Simulation summary

[rVV10] monoclinic C4HN5 (P21/c), +1.5% uniaxial strain along [100]: calculated smallest valence-to-conduction band gap at the same k-point = 3.823 eV